Computed values

Th<sub>2</sub>Si(P<sub>2</sub>O<sub>7</sub>)<sub>3</sub> (space group No. 4) / r2SCAN, of the electrons alone, at long wavelengths / refraction index: 1.649 / Δn: 0.030
2H-LiNbSe<sub>2</sub> (space group No. 194) / r2SCAN, of the electrons alone, at long wavelengths / refraction index: 3.570 / Δn: 1.223
AgScS<sub>2</sub> (space group No. 5) / r2SCAN, of the electrons alone, at long wavelengths / refraction index: 2.840 / Δn: 0.160
Lu<sub>4</sub>B<sub>6</sub>O<sub>15</sub> (space group No. 146) / r2SCAN, of the electrons alone, at long wavelengths / refraction index: 1.631 / Δn: 0.043
BaMg2Se2S (space group Cmc21) / r2SCAN, of the electrons alone, at long wavelengths / refraction index: 2.028 / Δn: 0.019
cerussite (PbCO<sub>3</sub>) / r2SCAN, of the electrons alone, at long wavelengths / refraction index: 1.961 / Δn: 0.269 [experiment: refractive index 2.08 (cerussite, at 589 nm, single value), size of the birefringence 0.274 (cerussite, single crystal, natural gem mineral)]
NbSbO<sub>4</sub> (space group No. 33) / r2SCAN, of the electrons alone, at long wavelengths / refraction index: 2.374 / Δn: 0.038 [experiment: refractive index 2.42 (stibiocolumbite, at 589 nm, least principal value)]
RbHfF<sub>5</sub> (space group No. 19) / r2SCAN, of the electrons alone, at long wavelengths / refraction index: 1.447 / Δn: 0.004
Be<sub>2</sub>Al<sub>2</sub>S<sub>5</sub> (space group No. 5) / PBEsol, of the electrons alone / refraction index: 2.318 / Δn: 0.008
Rb2ScNpO6 (space group Fm-3m) / r2SCAN, of the electrons alone, at long wavelengths / refraction index: 2.215 / Δn: 0.000
SrB<sub>2</sub>C<sub>2</sub> (space group No. 140) / r2SCAN, of the electrons alone, at long wavelengths / refraction index: 3.420 / Δn: 1.104
TlLuF<sub>6</sub> (space group No. 148) / r2SCAN, of the electrons alone, at long wavelengths / refraction index: 1.525 / Δn: 0.026
CuScTe<sub>2</sub> (space group No. 156) / r2SCAN, of the electrons alone, at long wavelengths / refraction index: 3.682 / Δn: 0.112
Cs<sub>2</sub>KTlF<sub>6</sub> (space group No. 225) / r2SCAN, of the electrons alone, at long wavelengths / refraction index: 1.506 / Δn: 0.000
BiScO<sub>3</sub> (space group No. 161) / r2SCAN, of the electrons alone, at long wavelengths / refraction index: 2.330 / Δn: 0.070
LiBe<sub>3</sub>AlS<sub>5</sub> (space group No. 33) / r2SCAN, of the electrons alone / refraction index: 2.151 / Δn: 0.020
monoclinic NiP2 (space group C2/c) / r2SCAN, of the electrons alone, at long wavelengths / refraction index: 4.670 / Δn: 0.995
NaTaO3 (space group R3m) / r2SCAN, of the electrons alone, at long wavelengths / refraction index: 2.137 / Δn: 0.015
Rb<sub>2</sub>Mo<sub>3</sub>O<sub>10</sub> (space group No. 62) / r2SCAN, of the electrons alone, at long wavelengths / refraction index: 1.872 / Δn: 0.275
ZnZrO<sub>3</sub> (space group No. 161) / r2SCAN, of the electrons alone, at long wavelengths / refraction index: 2.141 / Δn: 0.037
chalcopyrite CuAlS<sub>2</sub> / r2SCAN, of the electrons alone / refraction index: 2.449 / Δn: 0.021 [experiment: refractive index 2.4 (chalcopyrite)]
LiYF<sub>4</sub> (space group No. 88) / r2SCAN, of the electrons alone / refraction index: 1.498 / Δn: 0.030 [experiment: refractive index 1.477 (single crystal, at 633 nm)]
Pb5Re2O12 (space group P-1) / r2SCAN, of the electrons alone, at long wavelengths / refraction index: 2.107 / Δn: 0.087
CdHSI (space group Pmn21) / r2SCAN, of the electrons alone, at long wavelengths / refraction index: 2.230 / Δn: 0.069
Ba2CaMoO6 (space group Fm-3m) / r2SCAN, of the electrons alone, at long wavelengths / refraction index: 2.106 / Δn: 0.000
Ba<sub>3</sub>Ti<sub>3</sub>O<sub>6</sub>(BO<sub>3</sub>)<sub>2</sub> (space group No. 157) / r2SCAN, of the electrons alone, at long wavelengths / refraction index: 2.081 / Δn: 0.062
Sr<sub>3</sub>CaSi<sub>2</sub>S<sub>8</sub> (space group No. 1) / r2SCAN, of the electrons alone, at long wavelengths / refraction index: 2.096 / Δn: 0.012
K<sub>2</sub>UZrO<sub>6</sub> (space group No. 225) / LDA, of the electrons alone, at long wavelengths / refraction index: 2.237 / Δn: 0.000
KReO4 (space group I41/a) / r2SCAN, of the electrons alone, at long wavelengths / refraction index: 1.626 / Δn: 0.040 [experiment: refractive index 1.643 (tetragonal, at 589 nm)]
MgSc2O4 (space group R3m) / r2SCAN, of the electrons alone, at long wavelengths / refraction index: 1.940 / Δn: 0.078
Ba<sub>2</sub>InNbO<sub>6</sub> (space group No. 225) / PBEsol, of the electrons alone, at long wavelengths / refraction index: 2.228 / Δn: 0.000
Nd<sub>2</sub>TiO<sub>2</sub>N<sub>2</sub> (space group No. 64) / r2SCAN, of the electrons alone, at long wavelengths / refraction index: 2.935 / Δn: 0.710